We ran r2SCAN+rVV10 on CdCs2O4Si (C2221) and found that its volume is 18 Å³ per atom.
We ran r2SCAN+rVV10 on KTe6Ti3 (P-31m) and found that its volume is 33 Å³ per atom.
We ran r2SCAN on Fe2Ga (Immm) and found that its volume is 12 Å³ per atom.
We ran PBEsol on GeNbRu2 (Fm-3m) and found that its volume is 14 Å³ per atom.
When Ge2O6Sn (C2/c) is calculated with r2SCAN, the volume is 13 Å³ per atom.
We ran r2SCAN on Be2CrTe3 (P2/m) and found that its volume is 25 Å³ per atom.
We ran r2SCAN+U on AgCu4O12Ta3 (P-1) and found that its volume is 11 Å³ per atom.
When Cs2LiTaO4 (Pca21) is calculated with r2SCANh, the volume is 19 Å³ per atom.